Task: estimate the r²SCAN+rVV10 result for BaIrGeBi [#129].
Answer: Ge 4p orbital occupancy per atom 3.1, occupied Ge 4p band center relative to the Fermi level -3.42 eV, Bi 6s orbital occupancy per atom 1.8, occupied Bi 6s band center relative to the Fermi level -10.70 eV, Bi 6p orbital occupancy per atom 3.6 and occupied Bi 6p band center relative to the Fermi level -2.37 eV

Task: estimate the DFT-r2SCAN result for Hf2Nb4Al3C3 [#15].
Answer: Hf 5d orbital occupancy per atom 3.0, occupied Hf 5d band center relative to the Fermi level -2.87 eV, Nb 4d orbital occupancy per atom 4.1, occupied Nb 4d band center relative to the Fermi level -3.06 eV, Al 3p orbital occupancy per atom 2.2 and occupied Al 3p band center relative to the Fermi level -2.84 eV

Task: estimate the r²SCAN+rVV10 result for CaLaO2I [#11].
Answer: La 5d orbital occupancy per atom 1.4, La 5d-band center vs. VBM (occupied states) -1.75 eV, La 4f orbital occupancy per atom 0.2, La 4f-band center vs. VBM (occupied states) -0.87 eV, O 2p orbital occupancy per atom 5.0 and O 2p-band center vs. VBM (occupied states) -1.06 eV

Task: estimate the DFT-r2SCAN result for KIrIn3 [#221].
Answer: In 5p orbital occupancy per atom 1.9 and occupied In 5p band center relative to the Fermi level -3.22 eV

Q: What does r²SCAN+rVV10 give for Na3PaPu3Se8 [R-3m]?
A: The Pa 6d orbital occupancy per atom is 2.5, the Pa 5f orbital occupancy per atom is 1.8, the Pa 5f-band center vs. VBM (occupied states) is -1.18 eV, the Pu 6d orbital occupancy per atom is 2.0, the Pu 5f orbital occupancy per atom is 5.3 and the Pu 5f-band center vs. VBM (occupied states) is -1.21 eV.

Task: estimate the DFT-r2SCAN result for Pt8In2As [#123].
Answer: Pt 5d orbital occupancy per atom 9.0, occupied Pt 5d band center relative to the Fermi level -3.15 eV, In 5s orbital occupancy per atom 1.1, occupied In 5s band center relative to the Fermi level -6.58 eV, In 5p orbital occupancy per atom 2.1 and occupied In 5p band center relative to the Fermi level -4.66 eV

Q: What does r²SCAN+rVV10 give for Ba8As5H [#82]?
A: The Ba 5p orbital occupancy per atom is 6.0, the Ba 5p-band center vs. VBM (occupied states) is -13.17 eV, the As 4s orbital occupancy per atom is 1.8, the As 4s-band center vs. VBM (occupied states) is -8.73 eV, the As 4p orbital occupancy per atom is 5.0 and the As 4p-band center vs. VBM (occupied states) is -0.81 eV.

Task: estimate the DFT-r2SCAN result for Ti4GaC3 [#194].
Answer: Ti 3d orbital occupancy per atom 2.7, occupied Ti 3d band center relative to the Fermi level -2.81 eV, Ga 4s orbital occupancy per atom 1.2, occupied Ga 4s band center relative to the Fermi level -5.85 eV, Ga 4p orbital occupancy per atom 2.3 and occupied Ga 4p band center relative to the Fermi level -2.44 eV

Task: estimate the r²SCAN+rVV10 result for La4RhIrSe2 [#10].
Answer: La 5d orbital occupancy per atom 1.9, occupied La 5d band center relative to the Fermi level -2.80 eV, La 4f orbital occupancy per atom 0.2, occupied La 4f band center relative to the Fermi level -2.27 eV, Rh 4d orbital occupancy per atom 8.4 and occupied Rh 4d band center relative to the Fermi level -2.35 eV

Q: What does DFT-r2SCAN give for Ta12V [#166]?
A: The Ta 5d orbital occupancy per atom is 4.0, the occupied Ta 5d band center relative to the Fermi level is -1.73 eV, the V 3d orbital occupancy per atom is 3.9 and the occupied V 3d band center relative to the Fermi level is -1.24 eV.

Q: What does r²SCAN+rVV10 give for K3AcNp2Se6 [#12]?
A: The K 3p orbital occupancy per atom is 6.0, the K 3p-band center vs. VBM (occupied states) is -14.32 eV, the Ac 6d orbital occupancy per atom is 1.8, the Ac 5f orbital occupancy per atom is 0.4, the Ac 5f-band center vs. VBM (occupied states) is -2.39 eV and the Np 6d orbital occupancy per atom is 1.9.

Task: estimate the r²SCAN+rVV10 result for RbGe3As3 [#62].
Answer: Rb 4p orbital occupancy per atom 6.0, Rb 4p-band center vs. VBM (occupied states) -12.11 eV, Ge 4s orbital occupancy per atom 1.5, Ge 4s-band center vs. VBM (occupied states) -8.46 eV, Ge 4p orbital occupancy per atom 2.5 and As 4s orbital occupancy per atom 1.6

Q: What does r²SCAN+rVV10 give for La5GaBi2 [#55]?
A: The Ga 4p orbital occupancy per atom is 2.2, the occupied Ga 4p band center relative to the Fermi level is -1.09 eV, the Bi 6s orbital occupancy per atom is 1.6, the occupied Bi 6s band center relative to the Fermi level is -10.94 eV, the Bi 6p orbital occupancy per atom is 3.6 and the occupied Bi 6p band center relative to the Fermi level is -2.55 eV.

Q: What does DFT-r2SCAN give for Gd2Zr2O7 [P21/c]?
A: The Gd 5d orbital occupancy per atom is 1.2, the Gd 5d-band center vs. VBM (occupied states) is -2.37 eV, the Gd 4f orbital occupancy per atom is 7.1, the Gd 4f-band center vs. VBM (occupied states) is -2.11 eV, the Zr 4d orbital occupancy per atom is 1.8 and the Zr 4d-band center vs. VBM (occupied states) is -3.01 eV.

Q: What does DFT-r2SCAN give for Sc2BiS [#166]?
A: The S 3p orbital occupancy per atom is 4.8 and the occupied S 3p band center relative to the Fermi level is -5.47 eV.

Task: estimate the DFT-r2SCAN result for Pd4BiAs [#11].
Answer: As 4s orbital occupancy per atom 1.6, occupied As 4s band center relative to the Fermi level -12.08 eV, As 4p orbital occupancy per atom 3.3 and occupied As 4p band center relative to the Fermi level -5.04 eV

Task: estimate the r²SCAN+U result for Ba2La4CuPtO10 [#65].
Answer: Cu 3d orbital occupancy per atom 9.2, Cu 3d-band center vs. VBM (occupied states) -4.30 eV, Pt 5d orbital occupancy per atom 8.2, Pt 5d-band center vs. VBM (occupied states) -2.51 eV, O 2p orbital occupancy per atom 4.9 and O 2p-band center vs. VBM (occupied states) -2.66 eV

Task: estimate the DFT-r2SCAN result for CrFeAl12 [#38].
Answer: Cr 3d orbital occupancy per atom 5.7, occupied Cr 3d band center relative to the Fermi level -1.63 eV, Fe 3d orbital occupancy per atom 7.2, occupied Fe 3d band center relative to the Fermi level -1.81 eV, Al 3p orbital occupancy per atom 2.1 and occupied Al 3p band center relative to the Fermi level -4.23 eV

Q: What does DFT-r2SCAN give for Co2Ge3Se3 [R-3]?
A: The Se 4p orbital occupancy per atom is 4.3 and the Se 4p-band center vs. VBM (occupied states) is -3.91 eV.

Q: What does DFT-r2SCAN give for Ca8Cu3In4N5 [#71]?
A: The Cu 3d orbital occupancy per atom is 9.5, the occupied Cu 3d band center relative to the Fermi level is -3.41 eV, the In 5s orbital occupancy per atom is 1.4, the occupied In 5s band center relative to the Fermi level is -5.00 eV, the In 5p orbital occupancy per atom is 2.3 and the occupied In 5p band center relative to the Fermi level is -2.45 eV.

Q: What does r²SCAN+rVV10 give for C10H12ClNO [P-1]?
A: The N 2p orbital occupancy per atom is 3.7, the N 2p-band center vs. VBM (occupied states) is -5.94 eV, the Cl 3p orbital occupancy per atom is 5.1 and the Cl 3p-band center vs. VBM (occupied states) is -2.97 eV.

Q: What does r²SCAN+rVV10 give for In11Se16 [#115]?
A: The In 5s orbital occupancy per atom is 1.0, the occupied In 5s band center relative to the Fermi level is -7.05 eV, the In 5p orbital occupancy per atom is 1.6, the Se 4p orbital occupancy per atom is 4.5 and the occupied Se 4p band center relative to the Fermi level is -3.67 eV.

Task: estimate the DFT-r2SCAN result for Co6ZnAl5 [#65].
Answer: Co 3d orbital occupancy per atom 8.1, occupied Co 3d band center relative to the Fermi level -1.83 eV, Zn 3d orbital occupancy per atom 9.9, occupied Zn 3d band center relative to the Fermi level -7.35 eV, Al 3p orbital occupancy per atom 2.4 and occupied Al 3p band center relative to the Fermi level -4.34 eV

Task: estimate the DFT-r2SCAN result for Cs2MoC2O4S5 [#33].
Answer: Cs 5p orbital occupancy per atom 6.0, Cs 5p-band center vs. VBM (occupied states) -7.85 eV, Mo 4d orbital occupancy per atom 4.2, Mo 4d-band center vs. VBM (occupied states) -4.43 eV, C 2p orbital occupancy per atom 1.9 and C 2p-band center vs. VBM (occupied states) -7.22 eV